Computed values

| formula | symmetry | functional | result | experiment |
|---|---|---|---|---|
| LiScTe2 | P-3m1 | r2SCAN+rVV10 | calculated density 4.99 g cm⁻³; energy relative to competing phases -52 meV per atom; cohesive energy of the solid 4.11 eV atom⁻¹ | - |
| Y2Ni2I | Cmcm | r2SCAN+rVV10 | calculated density 6.16 g cm⁻³; energy relative to competing phases 2 meV per atom; cohesive energy of the solid 4.71 eV atom⁻¹; electronic DOS g(EF) 0.81 per eV per atom | - |
| Li8AlN | P3m1 | r²SCAN | calculated density 0.90 g cm⁻³; energy relative to competing phases 70 meV per atom; cohesive energy of the solid 2.36 eV atom⁻¹; electronic DOS g(EF) 0.37 per eV per atom | - |
| GeBrF | Pnma | r²SCAN | calculated density 3.86 g cm⁻³; energy relative to competing phases 56 meV per atom; cohesive energy of the solid 3.36 eV atom⁻¹ | - |
| LuBeAlC2 | P3m1 | r2SCAN+rVV10 | calculated density 7.08 g cm⁻³; cohesive energy of the solid 6.05 eV atom⁻¹ | - |
| Li2PtH3 | Immm | r²SCAN | calculated density 6.40 g cm⁻³; energy relative to competing phases 21 meV per atom; cohesive energy of the solid 3.12 eV atom⁻¹; electronic DOS g(EF) 0.08 per eV per atom | - |
| Hf2Zr2Nb3H | I-4m2 | r²SCAN | calculated density 9.12 g cm⁻³; cohesive energy of the solid 5.75 eV atom⁻¹; electronic DOS g(EF) 1.351 per eV per atom | - |
| ScMoC2 | Cmcm | r²SCAN | calculated density 6.09 g cm⁻³; energy relative to competing phases -44 meV per atom; cohesive energy of the solid 6.72 eV atom⁻¹; electronic DOS g(EF) 0.17 per eV per atom | - |
| Ca2YAgSe4 | Cmmm | r2SCAN+rVV10 | calculated density 4.95 g cm⁻³; energy relative to competing phases 22 meV per atom; cohesive energy of the solid 4.71 eV atom⁻¹ | - |
| MgZnGe | P4/nmm | r2SCAN+rVV10 | calculated density 5.06 g cm⁻³; cohesive energy of the solid 2.64 eV atom⁻¹; electronic DOS g(EF) 0.224 per eV per atom | - |
| KIO3 | Cm | r²SCAN | calculated density 3.99 g cm⁻³; cohesive energy of the solid 3.12 eV atom⁻¹ | KIO3 (triclinic, P1): density = 3.89 g/cm³ |
| ferroelectric Sn2P2S6 | - | r²SCAN | calculated density 3.31 g cm⁻³; energy relative to competing phases -31 meV per atom; cohesive energy of the solid 3.52 eV atom⁻¹ | density = 3.54 g/cm³ (298 K) |
| YAlC | Cmcm | r²SCAN | calculated density 4.32 g cm⁻³; cohesive energy of the solid 5.62 eV atom⁻¹; electronic DOS g(EF) 0.123 per eV per atom | - |
| KCu2Se2 | I4/mmm | rev-vdW-DF2 | calculated density 5.07 g cm⁻³; energy relative to competing phases -21 meV per atom; electronic DOS g(EF) 0.55 per eV per atom | - |
| Pd2B | P-3m1 | r²SCAN | calculated density 9.68 g cm⁻³; energy relative to competing phases 99 meV per atom; cohesive energy of the solid 4.98 eV atom⁻¹; electronic DOS g(EF) 0.30 per eV per atom | Pd2B (orthorhombic, Pnnm): density = 9.93 g/cm³ (theoretical density) |
| SrZnAs2 | P21/m | r2SCAN+rVV10 | calculated density 5.53 g cm⁻³; energy relative to competing phases 15 meV per atom; cohesive energy of the solid 3.28 eV atom⁻¹; electronic DOS g(EF) 0.05 per eV per atom | - |
| TaO2(ClO2) | P321 | r2SCAN+rVV10 | calculated density 4.67 g cm⁻³; energy relative to competing phases 289 meV per atom; cohesive energy of the solid 5.10 eV atom⁻¹ | - |
| LiRhSeS | P3m1 | r²SCAN | calculated density 5.42 g cm⁻³; energy relative to competing phases 11 meV per atom; cohesive energy of the solid 4.03 eV atom⁻¹ | - |
| CaPt2B | P6_222 | r²SCAN | calculated density 11.27 g cm⁻³; energy relative to competing phases -11 meV per atom; cohesive energy of the solid 5.77 eV atom⁻¹; electronic DOS g(EF) 0.42 per eV per atom | - |
| YTh3C2 | R3m | GGA-PBEsol | calculated density 9.67 g cm⁻³; electronic DOS g(EF) 1.20 per eV per atom | - |
| CaAl2S4 | I-4 | r²SCAN | calculated density 2.28 g cm⁻³; energy relative to competing phases 49 meV per atom; cohesive energy of the solid 4.60 eV atom⁻¹ | - |
| NiPt3S4 | Cmmm | r²SCAN | calculated density 8.95 g cm⁻³; energy relative to competing phases 15 meV per atom; cohesive energy of the solid 4.70 eV atom⁻¹ | - |
| YSeCl | Pmmn | vdW-DF-cx | calculated density 3.98 g cm⁻³ | - |
| ThC4 | P-3m1 | r²SCAN | calculated density 6.74 g cm⁻³; energy relative to competing phases 159 meV per atom; cohesive energy of the solid 7.36 eV atom⁻¹; electronic DOS g(EF) 0.20 per eV per atom | - |